DFT results

tetragonal Zn8Co4Hf (space group I4/mmm) was studied in r2SCAN, where its nearest-neighbour Co–Co distance equals 2.43 Å, its nearest-neighbour bond length d(Co–Zn) equals 2.46 Å and its nearest-neighbour bond length d(Hf–Zn) equals 2.87 Å.

tetragonal NpCeN2Te (space group I4mm) was studied in r2SCAN, where its theoretical Eg equals 0.56 eV.

Within r2SCAN, trigonal AgSbTeO6 (space group P-31c) is found to have a bulk-to-shear modulus ratio of 2.94, a P-wave velocity VP of 4.48 km/s, a sound velocity vT (shear mode) of 2.17 km/s, an average speed of sound of 2.43 km/s, a Debye characteristic temperature of 302 K and a κ_min of 0.85 W m⁻¹ K⁻¹.

NiPd3Ga2 (space group Ibam) was studied in r2SCAN, where its nearest-neighbour bond length d(Ni–Ga) equals 2.42 Å and its nearest-neighbour bond length d(Pd–Ga) equals 2.47 Å.

Within r²SCAN+U, Ce3O4Br (space group Cmcm) is found to have a valence band edge splitting ΔEv between spin channels of 3.01 eV and an opposite-spin CBM relative to the overall CBM of 0.28 eV.

Within r2SCAN, orthorhombic zirconium trialuminide (space group Pmmn) is found to have an ε″ (interband, 0.5 eV) of 51, an ε″ (interband, 0.75 eV) of 35, an ε″ (interband, 1 eV) of 27, an ε″ (interband, 1.25 eV) of 25, an ε″ (interband, 1.5 eV) of 27 and an ε″ (interband, 2 eV) of 24.

C25H20N2O8 (space group P1) was studied in r²SCAN+rVV10, where its splitting of the top two valence bands equals 0.30 eV.

Within HSE06, triclinic MoTbO4Br (space group P-1) (remark: 4f levels left out) is found to have a theoretical direct band gap of 3.14 eV.

Within r²SCAN+rVV10, triclinic C8H8N8O7 (space group P-1) is found to have a mean Bader atomic volume of carbon of 8.6 Å3, a mean Bader atomic volume of hydrogen of 4.2 Å3, a mean Bader atomic volume of oxygen of 15.6 Å3 and a mean Bader atomic volume of nitrogen of 10.7 Å3.

Within r²SCAN shifted to the HSE06 gap, trigonal RhCdTeO6 (space group P-31c) is found to have a theoretical absorption onset energy minus bandgap of 0.08 eV, a threshold energy for direct absorption of 10 per micrometer of 1.74 eV, a 589 nm absorption coefficient due to k-conserving transitions of 32 per μm and an ideal solar cell efficiency for a 0.5 μm thick absorber with direct absorption only of 22.8 %.

Within r2SCAN, monoclinic CuCoZr4P2 (space group Pm) is found to have a logarithmic derivative of the magnetic moment with respect to volume of 4.18 and a hydrostatic bulk modulus of 151 GPa.

Within r2SCAN, Na2NiSeS (space group Cmc21) is found to have an E_f of -0.92 eV atom⁻¹.